r2SCAN+U gives Mn3O2F4 [P42/mnm] (at 300 K) a lattice thermal conductivity along the a axis within a single 100 nm grain of 5.2 W/(m K), a b-axis lattice thermal conductivity of a single 100 nm grain of 5.2 W/(m K) and a single-grain lattice thermal conductivity κ_l (c axis, 100 nm grain) of 8.2 W/(m K).
DFT-r2SCAN predicts that Cu2BeGeS4 [I-42m] (calculated at 600 K) has a lattice thermal conductivity along the a axis within a single 100 nm grain of 2.6 W/(m K), a b-axis lattice thermal conductivity of a single 100 nm grain of 2.6 W/(m K) and a single-grain lattice thermal conductivity κ_l (c axis, 100 nm grain) of 2.0 W/(m K).